First-principles data

Crystal, System, Functional, Remark, Result
Al2O3/Al0.25Ga0.75N(0001), N atom (bonded to 3 Al at 1.77 to 1.82 Å; 0.2 Å from the defect's centre; 1.0 Å into the amorphous Al2O3 from the interface at the N face (000-1) of Al0.25Ga0.75N) at an O vacancy (charge 0; 1.1 Å into the amorphous Al2O3 from the interface at the N face (000-1) of Al0.25Ga0.75N) in a stack, r2SCAN ΔSCF on HSE06 geometries, atoms' shifts narrowly missed their lab check; one small model of the interface; the glass has partly ordered; atoms move off their sites, N 1s BE shift vs. the same atom without the defect -1.29 eV
P42/nmc-phase Hf0.5Zr0.5O2 (tetragonal), "film constrained in plane to the (001) net of the polar phase, biaxially strained by +1%, own lowest-energy orientation, alloy modeled by one Hf16Zr16O64 SQS", r2SCAN+rVV10, -, ECN of Hf 6.1; average length of bonds to Hf 2.129 Å; ECN of Zr 6.2; average length of bonds to Zr 2.144 Å; ECN of O 3.1; average length of bonds to O 2.137 Å